Crystal, Space group, Method, Result
Al3Ga2AgMg3, "P-62m, hexagonal", r2SCAN, average volume per atom 18.3 Å³ per atom
CdMgBa4, "P4/mmm, tetragonal", PBEsol, formation enthalpy -0.13 eV per atom